Computed values

monoclinic HfO₂, F_O–Nb_Hf, charge 0, spin 1, on the O site with 3 Hf at a mean 2.08 Å, about C1 symmetry, nucleus: Nb with 6 O at 2.09 to 2.27 Å and 1 F at 2.22 Å, part of the defect and with the most spin by r²SCAN on HSE06 geometries => spin density integrated over the atom's Voronoi cell 1.471 electrons
4H-SiC [P63mc], Cl on C's site next to vanadium (V, which isn't a vacancy) on Si's site, 4H polytype, charge +1, spin 3/2, on the quasi-cubic site of C and the quasi-cubic site of Si, about Cs symmetry, nucleus: Si with 4 C at 1.85 to 1.93 Å, 2.69 Å from the atom with the most spin by HSE06 => spin density integrated over the atom's Voronoi cell 0.016 electrons, spin-up minus spin-down s occupation in the atom's PAW sphere 0.003 electrons, d-projected spin magnetization within the atom's PAW sphere 0.006 electrons